{"formula": "In5PAs4", "sg": "I4/mmm", "case": "(110) surface, 11.2 Å film", "xc": "hybrid DFT (HSE06)", "theoretical band gap Eg [eV]": 0.0}
{"formula": "Ca3Zn", "sg": "Pnma", "case": "(010) surface, 14.9 Å film", "xc": "DFT-PBEsol", "theoretical band gap Eg [eV]": 0.0}